{"compound": "BaSrAg2P2", "space_group": "P-3m1", "method": "N12", "bulk modulus B_0 [GPa]": 60}
{"compound": "Sc3In3AlN7", "space_group": "R3m", "method": "MACE-MPA-0 (machine-learned potential)", "bulk modulus B_0 [GPa]": 185}
{"compound": "Mg2InN", "space_group": "P6_3/mmc", "method": "PET-MAD-S 1.6 (machine-learned potential)", "bulk modulus B_0 [GPa]": 67}
{"compound": "Nb4Cu3", "space_group": "P6/mmm", "method": "MACE-MPA-0 (machine-learned potential)", "bulk modulus B_0 [GPa]": 169}
{"compound": "K4Ca2Cd2BiSb3", "space_group": "Fmm2", "method": "GGA-PBEsol", "bulk modulus B_0 [GPa]": 22}
{"compound": "NiCuSn4", "space_group": "P4/mmm", "method": "GGA-PBEsol", "bulk modulus B_0 [GPa]": 84}
{"compound": "Li2YScI8", "space_group": "C2/m", "method": "rVV10", "bulk modulus B_0 [GPa]": 17}
{"compound": "Lu2MoO6", "space_group": "I-42m", "method": "GGA-PBEsol", "bulk modulus B_0 [GPa]": 141}
{"compound": "Sr2AlIn3", "space_group": "Cm", "method": "GGA-PBEsol", "bulk modulus B_0 [GPa]": 42}
{"compound": "Ga2B2AsP3", "space_group": "Pm", "method": "GGA-PBEsol", "bulk modulus B_0 [GPa]": 110}
{"compound": "LuSbS4", "space_group": "C2/c", "method": "SevenNet-0 (machine-learned potential)", "bulk modulus B_0 [GPa]": 62}
{"compound": "Ti6Ga2C", "space_group": "P4/mmm", "method": "PET-MAD-S 1.6 (machine-learned potential)", "bulk modulus B_0 [GPa]": 123}
{"compound": "Cu2HgGeSTe2Se", "space_group": "Cm", "method": "GGA-PBEsol", "bulk modulus B_0 [GPa]": 61}
{"compound": "Ca2Sc6O", "space_group": "Fm-3m", "method": "MACE-MPA-0 (machine-learned potential)", "bulk modulus B_0 [GPa]": 47}
{"compound": "Ti2WMoS2Se6", "space_group": "Pmm2", "method": "rVV10", "bulk modulus B_0 [GPa]": 47}
{"compound": "MgTiZn6", "space_group": "P4/mmm", "method": "GGA-PBEsol", "bulk modulus B_0 [GPa]": 89}
{"compound": "HfNiPtPd", "space_group": "Pmmm", "method": "SevenNet-l3i5 (machine-learned potential)", "bulk modulus B_0 [GPa]": 189}
{"compound": "Fe9Sn2Si", "space_group": "Immm", "method": "GGA-PBEsol", "bulk modulus B_0 [GPa]": 169}
{"compound": "In5GaP6", "space_group": "P-4m2", "method": "PET-MAD-S 1.6 (machine-learned potential)", "bulk modulus B_0 [GPa]": 66}
{"compound": "BeHgS2", "space_group": "Pmn21", "method": "GGA-PBEsol", "bulk modulus B_0 [GPa]": 72}
{"compound": "Sr2OBr2", "space_group": "Ibam", "method": "SevenNet-l3i5+D3(BJ) (machine-learned potential)", "bulk modulus B_0 [GPa]": 35}
{"compound": "K4SSe", "space_group": "C2/m", "method": "r2SCAN+rVV10", "bulk modulus B_0 [GPa]": 23}
{"compound": "Cd6S5Se", "space_group": "P31m", "method": "PET-OMat-S (machine-learned potential)", "bulk modulus B_0 [GPa]": 51}
{"compound": "TiNbGeC", "space_group": "P-6m2", "method": "GGA-PBEsol", "bulk modulus B_0 [GPa]": 188}
{"compound": "K2Mg2SbP", "space_group": "P2_1/m", "system": "periodic 2/2 multilayer", "method": "GGA-PBEsol", "bulk modulus B_0 [GPa]": 26}
{"compound": "MnNiSi4", "space_group": "P4/mmm", "method": "MACE-MPA-0 (machine-learned potential)", "bulk modulus B_0 [GPa]": 161}
{"compound": "In4P3As", "space_group": "P3m1", "method": "GFN1-xTB (tight binding)", "bulk modulus B_0 [GPa]": 64}
{"compound": "TiMo7", "space_group": "Cmmm", "method": "PET-OMAD-S (machine-learned potential)", "bulk modulus B_0 [GPa]": 238}
{"compound": "RuAl5", "space_group": "Pmmm", "method": "PET-OMAD-S (machine-learned potential)", "bulk modulus B_0 [GPa]": 116}
{"compound": "Zn2PbO4", "space_group": "Fd-3m", "method": "HSE", "bulk modulus B_0 [GPa]": 156}
{"compound": "SrCaTi2N4", "space_group": "P4mm", "method": "vdW-DF2", "bulk modulus B_0 [GPa]": 121}
{"compound": "Ta4SnC2As", "space_group": "P-6m2", "method": "MACE-MPA-0 (machine-learned potential)", "bulk modulus B_0 [GPa]": 214}